We ran r²SCAN + SOC + Boltzmann transport on palladosilicide (palladium silicide) (remark: the same calculation in r2SCAN missed its lab check; the phonons aren't converged) and found that its ρph along the a axis at 673 K is 58.8 μΩ·cm, its ρph along the c axis at 673 K is 44.0 μΩ·cm and its average electrical resistivity over crystal directions at 673 K, phonon scattering only is 52.8 μΩ·cm.
When the K_{Si} defect in 4H-silicon carbide (Wyckoff 2a site, 4-fold coordinated by C, mean neighbour distance 1.88 Å) is calculated with hybrid DFT (HSE06), the spectral width of the emission at T = 300 K (e⁻ capture, initial q = 0) is 0.45 eV.
When the first intermediate on the Si–N cleavage pathway for HF2⁻ attack on the SiN_x model cluster Si(OH)3-NHSiF3 in water (3 further explicit waters, etchant at 1 mol/L, associative path; at this point: adduct) is calculated with B3LYP-D4/C-PCM, the distance between the central Si and the leaving N is 1.751 angstrom, the d(Si–F) of the new bond is 1.747 angstrom and the bond angle between the newly attached and departing groups is 88 deg.
We ran DFT (r2SCAN) on wurtzite-structure Al0.67Sc0.33N with 8.33% of its cation sites occupied by Y ((0001)-oriented film at +2% epitaxial strain, biaxial, one Al28Sc16Y4N48 special quasirandom structure, uniform switching through the hexagonal layered (h-BN-type) phase) and found that its spontaneous polarization Ps (half the switched charge along c) is 87.8 μC/cm2.
When the gas-phase dissociative electron attachment e⁻ + n-C5H12 → CH3CH2CHCH2CH3⁻ + H (parent molecule: pentane) is calculated with B2GP-PLYP-D3(BJ)//ωB97X-D3(BJ) (remark: not checked against measurements), the thermodynamic energy threshold E_thr at 0 K is 4.20 eV.
We ran PBE0-D3(BJ)/SMD//B3LYP-D4 with no outer waters and a literature proton hydration energy on the formation of [MoO3(H3SiO4)]⁻ from [MoO2(H3SiO4)(OH)(H2O)2] in aqueous solution with release of 2 H2O and one H⁺ (ligand, in any protonation state: silicate) (remark: the same calculation in ωB97M-V/SMD missed its lab check; the method's mean absolute error on like measurements is 4.1 log units) and found that its acidity constant pK_a at 25 °C is -3.1.
When AsH3 on fluorinated m-ZrO2(-111), surface F density 18.0 × 10¹⁴ cm⁻² (molecularly adsorbed at 0.75 per nm²) is calculated with r²SCAN+rVV10 (remark: the surface is metastable, as it has a lower form; a bond of the surface opens), the adsorption-induced deformation energy of the surface is 0.32 eV, the ΔE_def of the adsorbate is 0.07 eV, the adsorbate-surface interaction energy E_int at the adsorbed geometry is -0.90 eV, the non-local dispersion part of the adsorption energy is -0.22 eV, the zero-point energy change upon adsorption (ΔZPE) is 0.07 eV and the top harmonic vibrational wavenumber of the adsorbate is 2284 cm-1.
We ran optB88-vdW//r²SCAN+rVV10 on the reaction O-[C3H9Si]* + Ru(EtCp)2 → O-Ru(EtCp)* + [C3H9Si]EtCp (Ru(EtCp)2 = bis(ethylcyclopentadienyl)ruthenium) at a full inhibitor layer of (dimethylamino)trimethylsilane (bound by SiMe3(NMe2) + H* → SiC3H9* + C2H7N; 2.8 per nm²) on amorphous SiO2 with 4.1×10¹⁴ OH/cm² (slab cell with a surface area of 1.45 nm²) (remark: not checked against measurements; from a constrained structure, not a true saddle; one patch of a glass that a learned potential made; the slab has a lower form) and found that its transition-state level, with the zero of energy at the separated reactants is 3.86 eV and its activation energy Ea referenced to the adsorbed state is 4.73 eV.
We ran HSE06 (partly with r²SCAN force constants) + T-matrix and Boltzmann transport on the Y_{Ga} defect in rhombohedral indium gallium zinc oxide (R3m, No. 160) (ordered host, 1×10²⁰ defects per cm³ in charge state 0) (remark: the same calculation in r2SCAN missed its lab check; the real, disordered material conducts heat much less well) and found that its κ_lat perpendicular to c at 300 K is 25.2 W/m·K and its c-axis lattice thermal conductivity κL at 300 K is 18.6 W/m·K.
We ran LAK on r²SCAN geometries on an In atom (neighbours O at 2.06, 2.08, 2.10, 2.19 and 2.23 Å; nearest metal Zn at 3.20 Å; 4.65 Å from the defect) at an O vacancy (charge +1; the missing O was bonded to 1 In and 3 Zn; nearest metals Zn at 1.9 Å, Zn at 2.4 Å, In at 2.4 Å, Zn at 2.5 Å and In at 3.3 Å) in amorphous In-Zn-O with In:Zn = 2:1 (remark: not checked against measurements; a learned potential made the glass; the isotropic part lacks core polarization; this form is never the stable one in HSE06) and found that its A_iso(¹¹⁵In) is -39.1 MHz, its A_min(¹¹⁵In) (hyperfine principal value of smallest magnitude) is -38.3 MHz, its intermediate-magnitude principal value of the ¹¹⁵In hyperfine tensor is -39.3 MHz and its ¹¹⁵In A-tensor principal value (largest by absolute value) is -39.6 MHz.
When the Cr_{Be} defect in α-beryllium oxide (RTA at 300 K, q = -1, S = 5/2, n_def = 1×10²⁰ cm⁻³, without phonon–carrier scattering) is calculated with PBEsol (partly with r²SCAN force constants) + T-matrix and Boltzmann transport (remark: the same calculation in r2SCAN missed its lab check on dopants that give free carriers; the defect's scattering is probably a little low; leaves out scattering by the defect's spin or reorientation), the phonon frequency at 50% cumulative lattice thermal conductivity is 8.8 THz and the phonon mean free path at 50% cumulative thermal conductivity is 45 nm.
We ran BEEF-vdW on rescaled rev-vdW-DF2 geometries on W_Ni in δ-Ni2Si(100) (Ni-terminated, 0.7 Å below the surface) (unit cell with b < a < c) (remark: the same calculation in rev-vdW-DF2 missed its lab check on pure metals; the clean slab may be magnetic) and found that its formation energy of substitutional W on the Ni site, referenced to solid W and ferromagnetic solid Ni is 2.33 eV.